Simulation summary

According to DFT-LDA, rhombohedral Ru2Ir2CuAl3 (space group R-3m, rhombohedral) has a density of states within about 0.2 eV of the Fermi energy of 0.678 states/eV per atom. According to HSE06 hybrid DFT, orthorhombic LaNi2Zn5 (0 1 0) (space group Immm, orthorhombic) (film 3.6 angstroms in thickness) has a density of states within about 0.2 eV of the Fermi energy of 0.246 states/eV per atom. At the r2SCAN+SOC level, Y2Sb (space group P4/nmm) shows a density of states within about 0.2 eV of the Fermi energy of 0.742 states/eV per atom. At the DFT (PBEsol) level, a (101) film of Au2SiTe4 (about 10 Å thick (on the ordered crystal's own axes), with Se for the outermost Te) shows a density of states within about 0.2 eV of the Fermi energy of 0.575 states/eV per atom. According to r2SCAN+D3(BJ), orthorhombic Mg8Ag2In (0 1 0) (space group Imm2, orthorhombic) (film 21.3 angstroms in thickness) has a density of states within about 0.2 eV of the Fermi energy of 0.337 states/eV per atom. According to r2SCAN meta-GGA, monoclinic Sc6SiSe3S2 (0 1 0) (space group C2/m, monoclinic) (film 5.6 angstroms in thickness) has a density of states within about 0.2 eV of the Fermi energy of 0.417 states/eV per atom. At the SOGGA level, tetragonal Ti4CoZn3 (space group P4/mmm, tetragonal) shows a density of states within about 0.2 eV of the Fermi energy of 0.743 states/eV per atom. According to AM05, tetragonal CoPtCu2 (1 0 0) (space group I4/mmm, tetragonal) (film 7.3 angstroms in thickness) has a density of states within about 0.2 eV of the Fermi energy of 1.522 states/eV per atom, a degree of spin polarisation around E_F of -76.58 % and a largest local spin magnetic moment μ_spin of 1.931 μB. According to HSE06 hybrid DFT, orthorhombic Nb2Pt3 (space group Immm, orthorhombic) has a density of states within about 0.2 eV of the Fermi energy of 0.453 states/eV per atom. According to r2SCAN meta-GGA, C11b Zr2Cu (1 1 0) (film 6.8 angstroms in thickness) has a density of states within about 0.2 eV of the Fermi energy of 1.250 states/eV per atom. At the BLYP level, rhombohedral TaTiSi2 (11-20) (space group R-3m, rhombohedral) (film 3.6 angstroms in thickness) shows a density of states within about 0.2 eV of the Fermi energy of 0.660 states/eV per atom. According to rev-vdW-DF2, orthorhombic Rh5Ge2Si (1 0 0) (space group Pbam, orthorhombic) (film 5.4 angstroms in thickness) has a density of states within about 0.2 eV of the Fermi energy of 0.928 states/eV per atom.